DFT results

| Crystal | Symmetry | Functional | avg. distance from Sr to its 5 NNs [Å] |
|---|---|---|---|
| Sr$_2$HfPtO$_6$ | C2/m | r2SCAN meta-GGA | 2.619 |
| Sr$_2$ScSbO$_6$ | C2/m | HSE06 hybrid DFT | 2.623 |